Calculated properties

Formula	System	Method	Remark	Result
the gas-phase reaction Si(CH3)3(NHSi(CH3)3) + cyclo[NHSiH2NHSiH2] → Si(CH3)3(cyclo[NSiH2NHSiH2]) + Si(CH3)3(NH2)	second reactant: a molecular model of a silazane ring of two Si; surface modeled: silicon nitride	ωB97M-V//ωB97X-D3(BJ)	not checked against measurements; a structure keeps a stray imaginary mode	ΔH‡ (298 K, singlet path, vs. separated reactants) 140.7 kJ/mol
gas-phase reaction Ru(EtCp)(dmpd) + H2O → Ru(EtCp)(OH) + Hdmpd	dmpd: 2,4-dimethylpentadienyl	r²SCAN-D4//PBE0-D3(BJ)	not checked against measurements; the saddle lies below the separated products; the barrier from the reactants' complex may be much higher	ΔH^‡ at 298 K for one step, referenced to isolated reactants 57.1 kJ/mol
gas-phase reaction AlMe2(OiPr) + NH3 → AlMe(NH2)(OiPr) + CH4	-	CCSD(T)//PBE0-D3(BJ)	not checked against measurements; the barrier from the reactants' complex may be much higher	ΔH^‡ at 298 K for one step, referenced to isolated reactants 29.5 kJ/mol
gas-phase ligand-exchange reaction WCl$_{5}$ + SiH$_{2}$Cl$_{2}$ → WHCl$_{4}$ + SiHCl$_{3}$	-	r²SCAN-D4//ωB97X-D3(BJ)	not checked against measurements; strong spin-orbit coupling is left out	Δ‡H at 298 K (doublet PES, referenced to separated reactants) 53.4 kJ/mol
the gas-phase abstraction Ru(CH2CHCHCH2)(PhEt) + Cl → Ru(cyclo[C(CH2CH2)CHCHCHCHCH])(CH2CHCHCH2) + HCl	PhEt: ethylbenzene	PBE0-D3(BJ)//ωB97X-D3(BJ)	the same calculation in ωB97M-V missed its lab check on activation energies; the saddle lies below the separated products	Δ‡H at 298 K (doublet PES, referenced to separated reactants) -34.9 kJ/mol
gas-phase silylation Co(tmeda)Cl2 + Si2H6 → Co(tmeda)(SiH3)Cl + SiH3Cl	tmeda: tetramethylethylenediamine	PBE0-D3(BJ)//ωB97X-D3(BJ)	not checked against measurements	ΔH‡(298 K) from separated reactants on the quartet surface 114.9 kJ/mol
gas-phase reaction Co(iPr-amd)2 + HF → CoF(iPr-amd) + HiPr-amd	iPr-amd: N,N'-diisopropylacetamidinato	r²SCAN-D4//PBE0-D3(BJ)	not checked against measurements; the saddle lies below the separated products; the reactants first form a complex; the barrier from the reactants' complex may be much higher	ΔH^‡ at 298 K for one step, referenced to isolated reactants -50.6 kJ/mol
gas-phase reaction CH3N(CH3)CH2CHNCH3 → HN(CH3)2 + CH2CHNCH2	-	r²SCAN-D4//PBE0-D3(BJ)	the same calculation in ωB97M-V missed its lab check on main-group barriers	activation enthalpy of an individual reaction step at 298 K 277.7 kJ/mol
addition channel of the gas-phase WO$_{2}$Cl$_{2}$ + Si$_{2}$H$_{6}$ reaction leading to W(SiH$_{3}$O)$_{2}$Cl$_{2}$	-	PBE0-D3(BJ)//ωB97X-D3(BJ)	not checked against measurements; spin-contaminated; strong spin-orbit coupling is left out	ΔH‡ (298 K, singlet path, vs. separated reactants) 184.1 kJ/mol
gas-phase reaction InMe2(O2CH) → InHMe2 + CO2	-	r²SCAN-D4//PBE0-D3(BJ)	not checked against measurements	single-step barrier height in enthalpy at 298 K 132.7 kJ/mol
addition channel of the gas-phase WOF$_{4}$ + HCl reaction leading to W(OH)ClF$_{4}$	-	PBE0-D3(BJ)//ωB97X-D3(BJ)	not checked against measurements	ΔH‡ (298 K, singlet path, vs. separated reactants) 69.7 kJ/mol
the gas-phase reaction Hf(iBu)Cl3 → HfHCl3 + Me2C=CH2	-	r²SCAN-D4//PBE0-D3(BJ)	not checked against measurements; the saddle lies below the separated products	single-step barrier height in enthalpy at 298 K 99.2 kJ/mol
gas-phase reaction CoCp(CO)2 + SiH(NH2)3 → CoH(CO)2 + Si(NH2)3(cyclo[CHCHCHCHCH])	second reactant: a molecular model of a hydride on nitride; surface modeled: silicon nitride	PW6B95-D3(BJ)//ωB97X-D3(BJ)	not checked against measurements; the saddle lies below the separated products; another of the model's groups binds in the highest saddle, which may lie too low; part of the path wasn't followed, so the barrier may be higher	ΔH‡ (298 K, singlet path, vs. separated reactants) 171.9 kJ/mol
the gas-phase reaction Hf(iPr)(OMe)3 → HfH(OMe)3 + propene	-	ωB97M(2)//PBE0-D3(BJ)	not checked against measurements	single-step barrier height in enthalpy at 298 K 148.4 kJ/mol
addition channel of the gas-phase MoO$_{2}$F$_{2}$ + SiH$_{4}$ reaction leading to MoO(SiH$_{3}$)(OH)F$_{2}$	-	PW6B95-D3(BJ)//ωB97X-D3(BJ)	not checked against measurements	ΔH‡ (298 K, singlet path, vs. separated reactants) 159.9 kJ/mol
gas-phase reaction Ir(thd)(C2H4)2 + H2 → IrH(C2H4)2 + Hthd	thd: 2,2,6,6-tetramethyl-3,5-heptanedionato	PBE0-D3(BJ)	not checked against measurements; the saddle lies below the separated products; oxidative addition wasn't searched	ΔH^‡ at 298 K for one step, referenced to isolated reactants 110.3 kJ/mol; entropy change from separated reactants to the transition state of one step (298 K, 1 bar) -97 J/(mol K)
gas-phase reaction Mo((CH3)3CN)2(N(CH3)2)2 → Mo((CH3)3CN)2(CH3NCH2) + HN(CH3)2	-	PBE0-D3(BJ)	the same calculation in ωB97M-V missed its lab check on main-group barriers; the saddle lies below the separated products	activation enthalpy of an individual reaction step at 298 K 156.2 kJ/mol; activation entropy at 298 K and 1 bar (one step) -20 J/(mol K)
the gas-phase reaction SnMe3(NHEt) → SnMe3(NH2) + C2H4	-	CCSD(T)//PBE0-D3(BJ)	not checked against measurements	single-step barrier height in enthalpy at 298 K 257.0 kJ/mol
abstraction MoBr$_{4}$(g) + H(g) → MoBr$_{3}$(g) + HBr(g)	-	ωB97M-V//ωB97X-D3(BJ)	this method missed its lab check on activation energies	ΔH‡(298 K) from separated reactants on the quartet surface 16.0 kJ/mol
the gas-phase reaction BiEt3 → BiHEt2 + C2H4	-	CCSD(T)//PBE0-D3(BJ)	not checked against measurements	single-step barrier height in enthalpy at 298 K 217.6 kJ/mol
gas-phase reaction ZrCp(NMe2)3 → ZrCpH(NMe2)2 + MeN=CH2	-	ωB97M(2)//PBE0-D3(BJ)	not checked against measurements	single-step barrier height in enthalpy at 298 K 184.4 kJ/mol
gas-phase reaction Sc(MeCp)3 + NH3 → Sc(MeCp)2(NH2) + MeCpH	-	ωB97M(2)//PBE0-D3(BJ)	not checked against measurements; the barrier from the reactants' complex may be much higher	ΔH^‡ at 298 K for one step, referenced to isolated reactants 28.2 kJ/mol
the gas-phase reaction ZnCl(NMe2) → ZnHCl + MeN=CH2	-	ωB97M(2)//PBE0-D3(BJ)	not checked against measurements	single-step barrier height in enthalpy at 298 K 184.7 kJ/mol
gas-phase reaction SiH3N(C(CH3)(NCH3))(CH3) → SiHN(C(CH3)(NCH3))(CH3) + H2	-	PBE0-D3(BJ)	the same calculation in ωB97M-V missed its lab check on main-group barriers	activation enthalpy of an individual reaction step at 298 K 217.6 kJ/mol; activation entropy at 298 K and 1 bar (one step) 5 J/(mol K)